Simulation summary

monoclinic SeTe2 (C2, no. 5); PET-OMat-S+D3(BJ) (machine-learned potential); enthalpy of mixing ΔH_mix with respect to pure P3121 selenium and P3121 tellurium -32.17 meV per atom
monoclinic SeTe5 (C2, no. 5); r2SCAN+D3(BJ); enthalpy of mixing ΔH_mix with respect to pure P3121 selenium and P3121 tellurium -2.499 meV per atom